[r2SCAN, with faces that a learned potential relaxed and DFT didn't] trigonal K1 Li5 Nb6 O12 [P-3m1, no. 164]: E_form of a 5 nm particle from MLFF-relaxed slabs not re-relaxed in DFT = -2.440 eV/atom
[r2SCAN+rVV10] triclinic B1 Cs3 Ga2 S4 Te2 [P-1, no. 2]: D_calc = 3.52 g/cc, energy above the lowest-energy combination of other phases = 84 meV per atom, cohesion energy = 3.67 eV/atom
[hybrid DFT (HSE06)] Ti8Ge16O47Se [P1]: enthalpy of formation = -2.12 eV/atom
[hybrid DFT (HSE06)] tetragonal Mn1 O8 Ti3 [P-4m2, no. 115] (remark: the magnetic order is undecided): net magnetization = 0.25 μB/atom
[r2SCAN+rVV10] TlCo3S5 [C2/m]: average volume per atom = 16.5 Å³/atom
[r2SCAN+rVV10] orthorhombic O3 Sc1 Th1 [Pnma, no. 62]: incompressibility = 178 GPa
[DFT (r2SCAN)] monoclinic Ac4 Ge6 Mg7 (20-1) surface [C2/m, no. 12]: electron work function = 2.84 eV
[DFT (r2SCAN)] antiperovskite Mn3NiN (310) surface [Pm-3m, no. 221]: specific surface energy = 1.61 J/m²
[DFT (r2SCAN)] tetragonal As1 Cs1 Ge1 Rh4 Si1 [P4/nmm, no. 129]: incompressibility = 65 GPa
[r2SCAN+U] triclinic Bi4 O15 Te1 W2 [P1, no. 1]: D_calc = 8.90 g/cc, energy above the lowest-energy combination of other phases = 15 meV per atom
[DFT (r2SCAN)] triclinic B23 H1 Nb11 V1 [P1, no. 1]: modulus of rigidity (G) = 222 GPa, Young's modulus = 530 GPa
[DFT (r2SCAN)] triclinic Cr2 F8 Sn1 [P-1, no. 2]: average surface energy of the equilibrium crystal shape = 0.36 J/m², dominant facet family's share of the equilibrium crystal shape (ECS) area = 60 %, particle flatness (Wulff model) = 2.72, elongation of the Wulff polyhedron = 1.07, particle sphericity from the Wulff construction = 0.74, E_f of a 5 nm nanoparticle = -2.847 eV/atom
[r2SCAN+rVV10] olivine-type Ca2SnS4: enthalpy of formation = -1.62 eV/atom
[DFT (r2SCAN)] tetragonal Gd3 H8 Lu4 O8 Sc1 [P-4, no. 81]: average volume per atom = 11.7 Å³/atom
[DFT (PBEsol)] hexagonal N2 Nb1 Sc1 (10-11) surface [P6_3/mmc, no. 194]: specific surface energy = 2.66 J/m²
[the study of adsorption in HSE06+D4 (starting from r2SCAN's structures)] Ta3Ru12Ga10Ge [Amm2], (001) surface: adsorption energy ΔE_H calculated with HSE06+D4 = -0.56 eV, energy of adsorption of CO from the D4-corrected HSE06 hybrid functional = -0.75 eV, E_ads(H) − E_ads(CO) (HSE06+D4) = 0.19 eV